{"formula": "RbC6O2Br4", "sg": "P212121", "xc": "r²SCAN", "magnetic moment per atom [μ_B/atom]": 0.0}
{"formula": "Rb3CuO2", "sg": "P21/c", "case": "electrons as charge carriers", "xc": "HSE06 with spin–orbit coupling", "S (300 K, doping 1e+21 cm⁻³) [μV K⁻¹]": -21}
{"formula": "InAlCrF6", "sg": "C2", "xc": "r2SCAN with spin–orbit coupling", "m_orb(Cr) for M ∥ b [μB]": -0.011}
{"formula": "Ba2SrCaAu", "sg": "P4/mmm", "case": "197Au Mössbauer resonance", "xc": "r²SCAN", "gold quadrupole splitting Δ [mm/s]": -1.30, "zz component of the Au electric-field-gradient tensor in its principal axis system [×10²¹ V/m²]": -12.2, "asymmetry parameter of the electric field gradient at Au": 0.00}
{"formula": "Ni12IrZn3", "sg": "P4/mmm", "xc": "r2SCAN with spin–orbit coupling", "magnetocrystalline anisotropy constant [MJ/m³]": 3.99, "magnetic anisotropy energy (MAE) [meV per magnetic atom]": 0.34, "μ₀H_K [T]": 22, "magnetic hardness parameter": 4.97, "theoretical limit of the magnetic energy product (BH)_max [kJ/m³]": 40}
{"formula": "La2MnRhO6", "sg": "C2/m", "xc": "r2SCAN with spin–orbit coupling", "magnetocrystalline anisotropy constant [MJ/m³]": 0.37, "magnetic anisotropy energy (MAE) [meV per magnetic atom]": 0.29}
{"formula": "inverse spinel MgGa2O4", "sg": "Imma", "case": "Ce on Mg's site, in the growth that favours it most", "xc": "r2SCAN with HSE06 band edges", "remark": "further charges may be stable", "defect formation energy at the valence band maximum (q = +1) [eV]": -0.06}
{"formula": "V3Ru4Ga", "sg": "Pmmm", "xc": "r²SCAN", "quadratic spin-wave dispersion coefficient [meV Å²]": 1170, "micromagnetic exchange constant [pJ/m]": 6.0}
{"formula": "ScIrGa4", "sg": "Cmcm", "xc": "r²SCAN", "absolute value of eQV_zz/h at the iridium nucleus [MHz]": 278, "highest pure quadrupole resonance frequency of iridium [MHz]": 142}
{"formula": "HfTiMnIn", "sg": "P4mm", "xc": "r2SCAN with spin–orbit coupling", "m_orb(Hf) for M ∥ c [μB]": -0.061, "m_orb(Mn) for M ∥ c [μB]": 0.002, "m_orb(In) for M ∥ c [μB]": -0.002, "Hf orbital moment for magnetization along the a axis [μB]": -0.040, "Ti orbital moment for magnetization along the a axis [μB]": -0.038}
{"formula": "V4Cr3Ir", "sg": "P4/mmm", "xc": "r2SCAN with spin–orbit coupling", "magnetocrystalline anisotropy constant [MJ/m³]": 0.72, "magnetic anisotropy energy (MAE) [meV per magnetic atom]": 0.066}
{"formula": "CrNb3Se6", "sg": "P1", "xc": "r2SCAN with spin–orbit coupling", "orbital contribution to the Cr magnetic moment with spins oriented along [0.25 1 −0.13] [μB]": 0.015, "orbital contribution to the Cr magnetic moment with spins oriented along [1 0.25 0.09] [μB]": 0.010}
{"formula": "SrAu2Ga2", "sg": "I4/mmm", "xc": "r²SCAN", "absolute value of eQV_zz/h at the gold nucleus [MHz]": 45.2, "highest pure quadrupole resonance frequency of gold [MHz]": 22.6}
{"formula": "HoBi(AsO4)2", "sg": "I-4m2", "xc": "HSE06", "remark": "4f levels left out", "computed band gap including spin-orbit coupling [eV]": 4.17, "computed lowest direct energy gap with spin–orbit effects [eV]": 4.24}
{"formula": "BaPdAs2", "sg": "Cmcm", "xc": "r2SCAN with spin–orbit coupling", "remark": "The undoped crystal's own electrons and holes change the coefficient by 10 μV/K or more up to 10²¹ per cm³ at 300 K, up to 10²¹ at 600 K and up to 10²¹ at 900 K, and the second set's often at heavier doping and lower temperature too. Those values, of which some even have their sign reversed, hang on the overlap, and on giving electrons and holes the same relaxation time. r2SCAN can close a real gap", "c-axis Seebeck coefficient αc (undoped, T = 300 K) [μV K⁻¹]": -4}
{"formula": "BaPtZn3", "sg": "Cmcm", "xc": "r²SCAN", "zz component of the Pt electric-field-gradient tensor in its principal axis system [×10²¹ V/m²]": -10.6, "asymmetry parameter of the electric field gradient at Pt": 0.10}